Simulation summary

an adlayer of CH3 on Mo/N-terminated β-Mo2N(001), 1.08 nm² cell; rev-vdW-DF2 (remark: the surface itself rearranges; at best metastable in rev-vdW-DF2; lies above a mixture of thinner and denser layers in rev-vdW-DF2); φ (coverage 12.0 nm⁻²) 3.76 eV; Δq_Bader per adsorbate (mean, negative for electron gain) at 12.0 nm⁻² -0.19 e
adlayer of dmap on Cu(111), 1.41 nm² cell, dmap: 1-dimethylamino-2-propoxide; rev-vdW-DF2; φ (coverage 2.8 nm⁻²) 3.26 eV; Δq_Bader per adsorbate (mean, negative for electron gain) at 2.8 nm⁻² -0.58 e; φ (coverage 4.3 nm⁻²) 3.48 eV; Δq_Bader per adsorbate (mean, negative for electron gain) at 4.3 nm⁻² -0.58 e; φ (coverage 5.0 nm⁻²) 3.56 eV; Δq_Bader per adsorbate (mean, negative for electron gain) at 5.0 nm⁻² -0.58 e
Ru(0001) + 5.3 O/nm² (adsorbed on the bare surface), 0.76 nm² cell; rev-vdW-DF2//r2SCAN+rVV10 (remark: r2SCAN+rVV10 missed its lab check on level shifts); φ 5.64 eV; change in work function from the unmodified surface 0.40 eV
adlayer of Cp on Si-terminated hexagonal MoSi2(10-11), 1.78 nm² cell; rev-vdW-DF2 (remark: lies above a mixture of thinner and denser layers in rev-vdW-DF2); φ (coverage 1.1 nm⁻²) 4.22 eV; Δq_Bader per adsorbate (mean, negative for electron gain) at 1.1 nm⁻² -1.58 e
pseudomorphic Ru/Rh(100), 3 monolayers; r2SCAN+rVV10; E_vac − EF 5.02 eV; shortest distance between the first layer and substrate Rh atoms 2.65 Å; Bader charge q per atom, first atomic layer 0.08 e; top-layer spin magnetic moment per atom (Hirshfeld, absolute value) 0.00 Bohr magnetons; d-band center of the top layer relative to the Fermi level -1.46 eV
O adsorbed on clean RuAl(110), coverage 8.0 nm⁻², 1.00 nm² cell; rev-vdW-DF2//r2SCAN+rVV10 (remark: a rebuilt layer, which a real surface needn't reach; r2SCAN+rVV10 missed its lab check on level shifts; r2SCAN+rVV10's magnetism here may be an artefact); φ 5.13 eV; change in work function from the unmodified surface 0.20 eV
Ag (Fm-3m), free-standing 1.19 nm thick (111) film, 5 atomic layers; RPBE on rescaled r2SCAN geometries (remark: this method missed its lab check on elements' work functions); electron work function 4.28 eV
Ir (Fm-3m), free-standing 0.68 nm thick (110) film, 5 atomic layers; RPBE on rescaled r2SCAN geometries (remark: this method missed its lab check on elements' work functions); electron work function 4.58 eV
TiN (Fm-3m), free-standing 0.48 nm diameter [100] nanowire, 8 atoms per repeat, as Ti4N4; r2SCAN (remark: this method missed its lab check on elements' work functions); electron work function 2.59 eV
AlCo (Pm-3m), free-standing 0.55 nm diameter [100] nanowire, 6 atoms per repeat, as Al3Co3; RPBE on rescaled PBEsol geometries (remark: this method missed its lab check on elements' work functions); electron work function 4.04 eV
CH3O/t-WSi2(112), Si-terminated surface, 1.24 nm² cell; rev-vdW-DF2; φ (coverage 0.8 nm⁻²) 4.46 eV; Δq_Bader per adsorbate (mean, negative for electron gain) at 0.8 nm⁻² -0.81 e; φ (coverage 2.4 nm⁻²) 4.27 eV; Δq_Bader per adsorbate (mean, negative for electron gain) at 2.4 nm⁻² -0.81 e; φ (coverage 4.8 nm⁻²) 4.10 eV; Δq_Bader per adsorbate (mean, negative for electron gain) at 4.8 nm⁻² -0.81 e
RhSi (P213), free-standing 0.81 nm thick (111) film, 12 atomic layers, unlike faces with the top one Rh-terminated and cut 0.81 Å above the next Si layer; RPBE on rescaled r2SCAN geometries (remark: this method missed its lab check on elements' work functions); (Φ_top + Φ_bottom)/2 4.69 eV
SiH3 adsorbed on Mo(321), 1.11 nm² cell; rev-vdW-DF2 (remark: at best metastable in rev-vdW-DF2); φ (coverage 3.6 nm⁻²) 4.63 eV; Δq_Bader per adsorbate (mean, negative for electron gain) at 3.6 nm⁻² -0.52 e; φ (coverage 4.5 nm⁻²) 4.66 eV; Δq_Bader per adsorbate (mean, negative for electron gain) at 4.5 nm⁻² -0.52 e; φ (coverage 5.4 nm⁻²) 4.63 eV; Δq_Bader per adsorbate (mean, negative for electron gain) at 5.4 nm⁻² -0.47 e
PtSi (Pnma), free-standing 1.12 nm thick (100) film, 16 atomic layers, both faces Si-terminated and cut 0.96 Å above the next Pt layer; RPBE on rescaled r2SCAN geometries (remark: this method missed its lab check on elements' work functions); electron work function 4.84 eV
CN on γ-phase TiAl(110) with Al termination, 1.37 nm² cell; rev-vdW-DF2 (remark: the surface itself rearranges; lies above a mixture of thinner and denser layers in rev-vdW-DF2; may be far too high, as forms that rebuild the surface were set aside); φ (coverage 11.7 nm⁻²) 5.16 eV; Δq_Bader per adsorbate (mean, negative for electron gain) at 11.7 nm⁻² -2.26 e
pseudomorphic Mo on bare ZrN(100), 3 monolayers; r2SCAN+rVV10; E_vac − EF 3.85 eV; shortest distance between the first layer and substrate N atoms 2.14 Å; Bader charge q per atom, first atomic layer -0.04 e; top-layer spin magnetic moment per atom (Hirshfeld, absolute value) 1.16 Bohr magnetons; d-band center of the top layer relative to the Fermi level -0.11 eV
Na adatom on free-standing graphene with a F-passivated six-atom pore (one ring missing), one F on each of the 6 rim atoms, where it lands, in a periodic sheet of 72 atoms; r2SCAN+rVV10; work function of the atom-bearing side 3.24 eV
Mo3Si (Pm-3n), free-standing 0.55 nm diameter [100] nanowire, 8 atoms per repeat, as Mo6Si2; RPBE on rescaled r2SCAN geometries (remark: this method missed its lab check on elements' work functions); electron work function 4.10 eV
an adlayer of C6H6 on W(110), 1.14 nm² cell; rev-vdW-DF2; φ (coverage 3.5 nm⁻²) 3.44 eV; Δq_Bader per adsorbate (mean, negative for electron gain) at 3.5 nm⁻² -1.14 e
pseudomorphic Au on V(100), 1 monolayer; r2SCAN+rVV10 (remark: the slab's magnetism may be an artefact); E_vac − EF 4.74 eV; shortest distance between the first layer and substrate V atoms 2.71 Å; Bader charge q per atom, first atomic layer -0.61 e; top-layer spin magnetic moment per atom (Hirshfeld, absolute value) 0.10 Bohr magnetons; d-band center of the top layer relative to the Fermi level -4.40 eV
Al2Cu (I4/mcm), free-standing 0.96 nm diameter [001] nanowire, 24 atoms per repeat, as Al16Cu8; PBEsol on rescaled r2SCAN geometries (remark: this method missed its lab check on elements' work functions; partly reconstructed from the ideal cut); electron work function 4.35 eV
CHC adsorbed on Ni(111), 0.85 nm² cell; rev-vdW-DF2 (remark: the surface itself rearranges); φ (coverage 8.3 nm⁻²) 3.91 eV; Δq_Bader per adsorbate (mean, negative for electron gain) at 8.3 nm⁻² -0.59 e; φ (coverage 9.4 nm⁻²) 3.77 eV; Δq_Bader per adsorbate (mean, negative for electron gain) at 9.4 nm⁻² -0.53 e
atomic bromine overlayer on the silicon-terminated (210) face of HfSi (unit cell with b < c < a), 1.07 nm² cell; rev-vdW-DF2; φ (coverage 7.5 nm⁻²) 5.53 eV; Δq_Bader per adsorbate (mean, negative for electron gain) at 7.5 nm⁻² -0.53 e; φ (coverage 8.4 nm⁻²) 5.63 eV; Δq_Bader per adsorbate (mean, negative for electron gain) at 8.4 nm⁻² -0.52 e; φ (coverage 9.4 nm⁻²) 5.44 eV; Δq_Bader per adsorbate (mean, negative for electron gain) at 9.4 nm⁻² -0.52 e
TaAs (I41md), free-standing 1.28 nm diameter [110] nanowire, 36 atoms per repeat, as Ta18As18; r2SCAN (remark: this method missed its lab check on elements' work functions; partly reconstructed from the ideal cut); electron work function 4.47 eV